Simulation summary

PBEsol, harmonic, on the crystal relaxed again in that gives lithium yttrium fluoride (LiYF4) [No. 88] a maximum phonon frequency at Γ with the non-analytical term correction of 570 cm⁻¹.